Simulation summary

We ran HSE06 on As on O's site in rhombohedral YOF (R-3m) (remark: a charge may not be stable; not checked against measurements) and found that its emission FWHM at 300 K for hole capture in charge state -1 is 0.61 eV.

We ran DD-RSH-CAM on Pd on Zn's site in MgZn7Se8 (F-43m) (an ordered alloy, on the 4b site with 4 Se neighbours at a mean 2.47 Å) and found that its photoluminescence linewidth at 300 K for recombination of a conduction-band electron with the defect in charge state 0 is 0.29 eV.

We ran DD-RSH-CAM on a Fe_B center in monoclinic Al7BN8 (Cm) (an ordered alloy) (remark: this method missed its lab check on levels) and found that its emission FWHM at 300 K for hole capture in charge state -1 is 0.66 eV.

When Pt on Mg's site in MgAl2O4 spinel (Fd-3m) is calculated with DD-RSH-CAM, the photoluminescence linewidth at 300 K for recombination of a conduction-band electron with the defect in charge state +1 is 0.80 eV.

We ran HSE06 on a Cr_Al center in YAG (Y3Al5O12) (Ia-3d) (on the 16a site with 6 O neighbours at a mean 1.92 Å) (remark: this method missed its lab check on levels) and found that its photoluminescence linewidth at 300 K for recombination of a conduction-band electron with the defect in charge state +1 is 0.75 eV.

We ran HSE06 on a Pd_Zr center in HfZrO4 (P2_1) (an ordered alloy) and found that its photoluminescence linewidth at 300 K for recombination of a conduction-band electron with the defect in charge state -1 is 0.69 eV.

When Ag on Mo's site in 2H-MoSe2 (P63/mmc) is calculated with DD-RSH-CAM (remark: a charge may not be stable), the emission FWHM at 300 K for hole capture in charge state -2 is 0.17 eV.

We ran DD-RSH-CAM on interstitial C in luzonite Ga3AlAs4 (P-43m) (an ordered alloy) (remark: a lower state may be missing; this method missed its lab check on levels) and found that its emission FWHM at 300 K for hole capture in charge state -1 is 0.34 eV.

We ran DD-RSH-CAM on a P_Mg center in cubic Mg3CdTe4 (P-43m) (an ordered alloy) and found that its emission FWHM at 300 K for hole capture in charge state 0 is 0.52 eV.

When a Ta_i center in cubic InAl3P4 (P-43m) (an ordered alloy) is calculated with HSE06 (remark: a lower state may be missing; this method missed its lab check on levels), the emission FWHM at 300 K for hole capture in charge state +1 is 0.24 eV.

When a Ni_Ba center in rhombohedral BaTiO3 (R3m) is calculated with HSE06 (remark: this method missed its lab check on levels), the photoluminescence linewidth at 300 K for recombination of a conduction-band electron with the defect in charge state +1 is 0.81 eV.

When a Pt_i center in alpha-quartz GeO2 is calculated with HSE06 (remark: a lower state may be missing; this method missed its lab check on levels), the emission FWHM at 300 K for hole capture in charge state +1 is 0.77 eV.

When Re on Al's site in InAl7N8 (Cm) (an ordered alloy, on the 4b site with 4 N neighbours at a mean 1.90 Å) is calculated with HSE06, the photoluminescence linewidth at 300 K for recombination of a conduction-band electron with the defect in charge state +2 is 0.58 eV.